First-principles data

CH2C* → CHC* + H* on Al/Ir-terminated IrAl(110)
functional: rev-vdW-DF2
remark: not checked against measurements
ΔEr (each adsorbed species calculated separately): -0.04 eV

wurtzite cadmium(II) sulfide (space group P6_3mc), N substitutional on S
functional: HSE06
remark: not checked against measurements
E(−/0) - E_VBM: 0.59 eV
E_CBM - E(−/0): 1.64 eV

fully oxygen-covered TiN(111), with the O adatoms extending the N sublattice and a third of them carrying H, C atom (in C4HF5, which has no bond to the surface; bonded to H and 2 C) of reacted hexafluorobutadiene (split into C4HF5 (with H from the slab, with no bond to the surface) and HF (with H from the slab, with no bond to the surface)), surface coverage 1.08 nm⁻²
functional: PBEsol ΔSCF on r²SCAN+rVV10 geometries
remark: its lab check passed, but had no case like this; an idealized termination; other products may be lower; a charge-transfer final state, so the main line may lie higher
C 1s binding energy (referenced to the Fermi level, calibrated to one measured line): 284.91 eV

clean Mo(110), ordered monolayer of the thiol C11H22S (R-SH → RS* + ½ H2, R = undec-10-enyl), 4.77 molecules/nm², 1 per cell
functional: optB88-vdW on rev-vdW-DF2 geometries
remark: not checked against measurements; noisy by about 0.05 eV
substrate work function before coating: 4.85 eV

amorphous Al2O3 with 7.2 OH per nm², reaction O-H* + MoCl5 → O-MoCl4* + HCl at a full inhibitor layer of methanethiol (bound by MeSH + OH* → CH3S* + H2O; 4.5 per nm²), less one molecule per cell,, 1.11 nm² cell, gas at 10 Pa
functional: transition-state theory on r²SCAN+rVV10
remark: not checked against measurements; an unconfirmed saddle; one patch of a glass that a learned potential made; the slab has a lower form; with estimated vibrations
log10 of the prefactor of the reaction from the adsorbed state in s⁻¹ at 400 °C: 13.2
common logarithm of the forward reaction rate coefficient (per second, from the adsorbed state) at 400 °C: -2.3

W(001)/Hf0.5Zr0.5O2 (orthorhombic)/W(001) + 6.0 O/nm², Hf atom (bonded to 6 O at 2.01 to 2.15 Å; 3.1 Å into the orthorhombic Hf0.5Zr0.5O2 from the electrode's outer plane that the polarization points away from) in a stack
functional: PBEsol ΔSCF on r²SCAN geometries
remark: atoms' shifts narrowly missed their lab check; one small model of the interface; the stack has a lower, rebuilt form; the oxide's binding energies are probably too high
EB^F(Hf 4f, solid) − EB^V(Hf 4f, HfF4 gas): -8.56 eV

the aqueous cleavage of the Zn-O bond of Zn(OH)(H2O)2-OSn(OH)3 (a cluster model of an oxide of In, Ga, Zn or Sn, such as IGZO or ITO) by HF, 3 further explicit waters, etchant at 1 mol/L, a path on which the metal first binds the new group
functional: ωB97M-V/SMD//B3LYP-D4
remark: this method missed its lab check; includes the metal's uptake of water; the metal may hold too few waters; forms with a further bridge, which can be much lower, were left out
ΔG(separated reactants → reactant complex) at 25 °C: -91.7 kJ mol⁻¹
Gibbs free energy change at 25 °C from the separated reactants to transition state 1 (Zn-F bond-forming step): -77.4 kJ mol⁻¹
Gibbs free energy change from the separated reactants to the bond-intact intermediate bearing a new non-water ligand on the metal center at 25 °C: -106.6 kJ mol⁻¹
ΔG‡(TS2) with respect to the separated reactants for Zn–O bond scission at 25 °C: -64.0 kJ mol⁻¹
Gibbs free energy of the product complex relative to the separated reactants at 25 °C: -82.1 kJ mol⁻¹

a-SiO2 (4.1 OH/nm²), H2 adsorbed on a full inhibitor layer of 1,2,4-triazole (bound by triazole + OH* → C2H2N3* + H2O; 3.4 per nm²), 1.45 nm² of surface per supercell
functional: transition-state theory on r²SCAN+rVV10
remark: this method missed its lab check on layers' densities and losses; one patch of a glass that a learned potential made; the slab has a lower form
log10 of the rate coefficient for molecular desorption in s⁻¹ at 450 °C: 13.2

fluorinated monoclinic HfO2(-111), with 18.3 F per nm², ligand transfer F* + TiCl4 → Cl* + TiFCl3, which hands Cl to a top Hf atom (originally bonded to 5 F and 3 O), 1.31 nm² cell
functional: HSE06-D3(BJ)//r²SCAN+rVV10
remark: r2SCAN+rVV10 missed its lab check on barriers; a higher saddle may lie on the way; the saddle may be that of another motion; the starting site has a lower form; the surface is metastable, as it has a lower form
energy barrier from the adsorbed state: 0.43 eV
transition-state energy vs. reactants at infinite separation: -0.39 eV
ETS − E_products(ads): 0.08 eV

an isolated pair of neutral Mg atoms, lowest electronic state found, head-on collision, by centre-of-mass energy
functional: scalar-relativistic LDA
remark: not checked against measurements
classical turning point at 1 eV: 2.327 Å
classical turning point at 3 eV: 1.985 Å
classical turning point at 10 eV: 1.474 Å
classical turning point at 30 eV: 1.076 Å
classical turning point at 100 eV: 0.793 Å
classical turning point at 300 eV: 0.569 Å

S→Ru substitution (S in place of Ru) at the Σ3 (112)[1-10] symmetric tilt GB in CsCl-structure RuAl, 1 solute atom per 0.87 nm²
functional: r2SCAN
remark: not checked against measurements; the host has moments that may be an artifact
energy of the solute at its most stable segregation site minus that on a substitutional site in bulk RuAl: -0.97 eV

amorphous In-Ga-Zn-O (In:Ga:Zn = 3:1:1), O atom (bonded to 2 In and 2 Zn; to 2 In and 1 Zn without the defect; 3.56 Å from the defect) at an O vacancy (charge 0; the missing O was bonded to 2 In and 1 Zn; nearest metals In at 1.7 Å, Zn at 1.8 Å, In at 1.9 Å, In at 3.3 Å and Zn at 3.3 Å)
functional: r2SCAN
remark: such values missed their lab check; a learned potential made the glass; it may ionize in a larger cell; includes a lasting rearrangement of the glass
NQCC C_Q for ¹⁷O: 2.72 MHz
electric field gradient asymmetry parameter: 0.76